Computed values

With DFT (r2SCAN), we obtain for Tl$_3$Rh$_2$NpSe$_6$ in No. 12 a volume of 24.8 Å³/atom. Calculations on K$_3$Np$_3$SnSe$_8$ in No. 166 with r²SCAN+rVV10 yield a volume of 31.3 Å³/atom. With r²SCAN+rVV10, we obtain for Y$_4$SnBiN in No. 63 a volume of 25.0 Å³/atom. With DFT (r2SCAN), we obtain for Ni$_4$Cu$_5$ in No. 139 a volume of 11.0 Å³/atom.